Simulation summary

| Formula | Space group | Functional | Bulk modulus B [GPa] |
|---|---|---|---|
| monoclinic LuY₃O₈ | No. 8 | DFT (PBEsol) | 159 |
| orthorhombic Cu₂Zn₃Y | No. 65 | DFT (PBEsol) | 106 |
| orthorhombic Al₂BaS₂Se₂ | No. 66 | DFT (PBEsol) | 34 |
| Hg3ZnS3Te | R3m | PET-MAD-S 1.6 (machine-learned potential) | 51 |
| HfMoGa | I4mm | DFT (PBEsol) | 165 |
| tetragonal AlCuV₂ | No. 123 | PET-OMat-S (machine-learned potential) | 151 |
| HfZrRuN3 | P3m1 | PET-OMat-S (machine-learned potential) | 255 |
| tetragonal Al₄Co₃Ir | No. 123 | HSE06 hybrid DFT | 216 |
| tetragonal CuY₂La | No. 99 | HSE12s | 43 |
| Pb3ZnSnTe5 | R3m | PET-OMAD-S (machine-learned potential) | 43 |
| Sc2Ni2Ge | Immm | PET-OMat-S (machine-learned potential) | 112 |
| monoclinic Mg₂Be₂Se₃S | No. 8 | DFT (PBEsol) | 64 |